Within GLLB-SC, MoSeTe [P-6m2] is found to have a m_h* (harmonic average over directions) of 0.868 m_e.
A 2D sheet of CrMoO₆ (+1% in-plane biaxial strain) was studied in PBEsol, where its m_h* (harmonic average over directions) equals 1.276 m_e, its strain energy per atom equals 0.406 meV per atom and its mean normal membrane stress (tension positive) equals 0.825 N/m.